formula, space group, system, method, remark, result
Ti10Sn7, P-31m, -, PBEsol, -, ΔHf -0.44 eV atom⁻¹
RhCo2Ni, P3m1, -, PBEsol, -, a 2.554 Å; lattice parameter c 8.089 Å; ρ_calc 10.16 g cm⁻³; mean nearest-neighbour (NN) spacing 2.455 Å; shortest interatomic distance 2.414 Å
Rh8Co, I4/mmm, "(110) surface, 11.3 Å film", r2SCAN+rVV10, not the ground state; doubtful: it includes the strain energy of another functional's geometry, specific surface energy 2.85 J/m^2
AgInS2(100), Pmn21, slab thickness = 10.3 Å, r2SCAN+D4, -, conduction band minimum below the vacuum level 4.60 eV